Calculated properties

MoWS4 (C2/m) (+1% biaxial strain in the (100) plane, other dimensions held) was studied in PBE+D3(BJ), where its hole effective mass m_h* harmonically averaged over directions equals 0.654 m0, its strain energy E_s equals 2.905 meV/atom and its mean in-plane stress σ_∥ (positive = tensile) equals 2.841 GPa.
InGa2N3 (#8) was studied in PW91 (remark: doubtful), where its hole effective mass m_h* harmonically averaged over directions equals 0.190 m0.